DFT results

Calculations on a Zr atom (bonded to 6 O at 2.04 to 2.31 Å; 2.5 Å from the defect's centre; 4.1 Å into the amorphous ZrO2 from the interface) at an O vacancy (charge +2; 5.6 Å into the amorphous ZrO2 from the interface) in a stack of amorphous Al<sub>2</sub>O<sub>3</sub> with an amorphous ZrO<sub>2</sub> overlayer with HSE06 (remark: one small model of the interface; includes a wider rearrangement of the stack) yield a zirconium partial atomic charge (IAO scheme, ground state) of 1.63 e.
Calculations on a Zr atom (bonded to 6 O at 2.04 to 2.43 Å and 1 Zr at 3.28 Å; 2.0 Å from the defect's centre; 4.2 Å into the orthorhombic Hf0.5Zr0.5O2 from the interface) at an O vacancy (charge -2; 5.9 Å into the orthorhombic Hf0.5Zr0.5O2 from the interface) in a stack of orthorhombic Hf<sub>0.5</sub>Zr<sub>0.5</sub>O<sub>2</sub>(100) film on an amorphous SiO<sub>2</sub> substrate with HSE06 (remark: one small model of the interface; the alloy is an ordered stand-in) yield a zirconium partial atomic charge (IAO scheme, ground state) of 1.14 e.